DFT results

compound & symmetry & theory & remark & formation energy [eV/atom] \\
\hline
monoclinic Pb$_3$Sn$_2$Se$_2$Te$_3$ & C2/m, monoclinic & DFT-PBEsol & - & -0.4 \\
trigonal BaMgInGa$_3$ & P3m1, trigonal & MACE-MPA-0 (machine-learned potential) & - & -0.3 \\
rhombohedral Sr$_3$ScCrO$_6$ & R-3c, rhombohedral & hybrid DFT (HSE06) & not the ground state & -3.0 \\
hexagonal ScAuIn & P-6m2, hexagonal & DFT-PBEsol & - & -0.6 \\
tetragonal SrCuGaN & P4/nmm, tetragonal & OFR2 & doubtful: it includes the strain energy of another functional's geometry & -0.5 \\
trigonal platinum trifluoride & P321, trigonal & DFT-PBEsol & - & -1.0 \\
Ta4CS5 & C2/m & DFT-PBEsol & - & -1.1 \\
Cr2Te2BrI & Pmm2 & rVV10 & - & -0.5 \\